| crystal | symmetry | system | theory | remark | result |
|---|---|---|---|---|---|
| tetragonal Nb₅Se₄ | I4/m, No. 87 | Sn replacing Nb (SnNb) (12-fold site), 1-in-15 replacement | DFT-PBEsol | - | ΔE_sub 1.74 eV |
| InGa7Te4S4 | P3m1 | Br substituting for Te (site 2 of 4), 1 in 12 | r2SCAN+D3(BJ) | - | ΔE_sub 0.29 eV |
| monoclinic TiNi₃Si₄ | Pm, No. 6 | neutral Ti self-interstitial (Tiᵢ), periodic cell with 32 atoms | DFT-PBEsol | doubtful: a label or description may not fit the structure that was computed | DOS near EF (about ±0.4 eV) 0.503 states/eV per atom |
| ZnAlPS | - | thin (11-20)-oriented layer, ≈13-Å-thick layer with the outermost P substituted by N, indices in the ordered crystal's lattice basis | sX-LDA | - | calculated band gap 2.31 eV |
| Sc6NiGa5 | Cmmm | - | DFT-HSE06 | - | calculated band gap 0.00 eV |
| MgS2 | Pa-3 | (001) surface, 15.2 Å film | DFT-HSE06 | - | nearest-neighbor distance averaged over all atoms 2.232 Å; film thickness measured between the outermost atomic centers 13.54 Å; minimum interatomic distance 2.069 Å |
| tetragonal IrCoGe₄ | P4/mmm, No. 123 | - | DFT-PBEsol | without LO-TO splitting | top zone-centre optical mode 233 cm^-1 |
| orthorhombic Ba₂VN₃ | Cmce, No. 64 | P replacing N (P_N) (site 2 of 3), 1-in-12 replacement | MS2 | doubtful: it includes the strain energy of another functional's geometry | ΔE_sub 0.73 eV |
| tetragonal MnCoSn₄ | I422, No. 97 | - | DFT (LDA) | - | calculated band gap 0.00 eV |
| rhombohedral NiGaSn₂O₆ | R3, No. 146 | - | HSE12 | - | largest on-site spin moment 1.727 Bohr magnetons |
| Nb4NiGa | P4/mcc | - | DFT-r2SCAN | - | unit-cell edge length a 6.268 Å; c lattice constant 4.995 Å |
| monoclinic Ga₃PAs₂ | Cc, No. 9 | - | DFT-HSE06 | - | calculated direct gap Eg,dir 1.820 eV |
| tetragonal Co₂Pt₃Cu | P4/mmm, No. 123 | (101) facet, film thickness 5.2 Å | DFT-HSE06 | - | DOS near EF (about ±0.2 eV) 0.387 states/eV per atom; spin polarization near EF -2.10 %; largest on-site spin moment 2.446 Bohr magnetons |
| rhombohedral BaCaF₂ | R-3m, No. 166 | (10-10) facet, film thickness 11.3 Å | r2SCAN+rVV10+SOC | - | γ_surf 0.63 J/m2 |
| monoclinic ZrSnS₄ | Cm, No. 8 | - | rVV10 | - | formation energy from the elements -1.03 eV atom⁻¹ |
| orthorhombic K₃F₂Br | Immm, No. 71 | (100) facet, film thickness 6.4 Å | DFT-PBEsol | - | γ_surf 0.30 J/m2 |
| tetragonal Zr₂SiGeO₈ | I-4m2, No. 119 | - | DFT-HSE06 | - | K0 221 GPa |
| orthorhombic WMo₃Cu₂Al₁₀ | Cmmm, No. 65 | neutral Cu on the Mo site (CuMo) (next to 12 Al), periodic cell with 32 atoms | DFT-r2SCAN | - | DOS near EF (about ±0.4 eV) 0.204 states/eV per atom |
| tetragonal AgZn₂GaO₄ | I-42m, No. 121 | (100) facet, film thickness 7.2 Å | DFT-PBEsol | - | γ_surf 1.22 J/m2 |
| hexagonal CaHgO₂ | P6₃/mmc, No. 194 | - | r2SCAN+D3(BJ)-ATM | - | atomic volume 17.1 Å³/atom |
| trigonal Ba₃ScBi₂O₉ | P-3m1, No. 164 | In replacing Bi (InBi), 1-in-4 replacement | DFT-HSE06 | doubtful: the average over energy may be far from the value at the Fermi level itself, and can even change the other way | DOS near EF (about ±0.4 eV) 0.007 states/eV per atom |
| Sc2PBi | R3m | (11-20) surface, 5.6 Å film | DFT-HSE06 | doubtful: the run may have ended in a false, metastable or unconverged electronic or spin state | DOS near EF (about ±0.2 eV) 0.373 states/eV per atom |
| trigonal TaSnS₃Se | P3m1, No. 156 | Cl replacing S (ClS) (site 2 of 3), 1-in-12 replacement | DFT (LDA) | - | DOS near EF (about ±0.4 eV) 0.421 states/eV per atom |
| Li2PtO3 | C2/m | - | DFT-PBEsol | doubtful | hole effective mass (harmonic mean over directions) 2.317 m_0 |